Compound	Symmetry	System	Method	LDA-calculated energy gap [eV]
hafnium silicide (Hf₅Si₃)	P6₃/mcm	compare: mixture	DFT-LDA	0.00
strontium platinum tin oxide (Sr₇PtSn₈O₂₄)	P4mm	compare: mixture	DFT-LDA	0.94
hafnium cobalt boride (HfCo₂B₂)	I4/mmm	compare: mixture	DFT-LDA	0.00